Crystal  Symmetry  Functional  Average plasma frequency [eV]
Zr3GeSi  #65  r²SCAN+rVV10, from the Fermi surface  3.43
Zr4InC3  #194  r²SCAN, from the Fermi surface  3.06
In3Se2S2  #12  r²SCAN+rVV10, from the Fermi surface  3.52
In3Te2  #166  r²SCAN, from the Fermi surface  3.57